Calculated properties

formula, space group, system, functional, theoretical lowest direct bandgap [eV]
(0 0 1) monoclinic Ga2Ge2O7 surface, C2/c, 13.9 Å thick, HSE06@PBE, 4.471